compound  case  functional  remark  result
hydrogen loss from adsorbed SiH2Cl2 (SiH2Cl2* → SiHCl2* + H*) on the Si-terminated C54-TiSi2(111) slab carrying 3.7 preadsorbed N(CH3)2/nm²  surface cell area 1.36 nm²  harmonic transition-state theory on rev-vdW-DF2  this method missed its lab check on clean surfaces' barriers; an adsorbed state may be short-lived; it may split as it lands; the layer rearranges into a higher form than its reference, and a lower one may exist  log10 k_f(200 °C) in s⁻¹ 8.4; log10 k_f(300 °C) in s⁻¹ 8.9; log10 k_f(400 °C) in s⁻¹ 9.3
reaction Al(CH3CH(CH2)CH3)(CH3CH(CH3)O)* → Al(CH3CH(CH3)O)* + CH3CH(CH2)CH3* on Al-terminated Al3Ti(110)  -  harmonic transition-state theory on rev-vdW-DF2  this method missed its lab check on barriers  log10 k_f(200 °C) in s⁻¹ 2.7; log10 k_f(300 °C) in s⁻¹ 4.5; log10 k_f(400 °C) in s⁻¹ 5.7; log10 of the reverse rate constant in s⁻¹ at 300 °C, per site at unit coverages 11.7
reaction Cu(dmap)* → Cu* + dmap* on Cu(111)  dmap: 1-dimethylamino-2-propoxide  harmonic transition-state theory on r2SCAN+rVV10//rev-vdW-DF2  the same calculation in rev-vdW-DF2 missed its lab check on barriers  log10 k_f(200 °C) in s⁻¹ 6.6; log10 k_f(300 °C) in s⁻¹ 7.7; log10 k_f(400 °C) in s⁻¹ 8.5; log10 of the reverse rate constant in s⁻¹ at 300 °C, per site at unit coverages 10.4
reaction TiBr* → Ti* + Br* on Si-terminated TiSi(210) (axes b < c < a)  -  harmonic transition-state theory on RPBE//rev-vdW-DF2  -  log10 k_f(200 °C) in s⁻¹ -0.1; log10 k_f(300 °C) in s⁻¹ 2.1; log10 k_f(400 °C) in s⁻¹ 3.6; log10 of the reverse rate constant in s⁻¹ at 300 °C, per site at unit coverages 11.2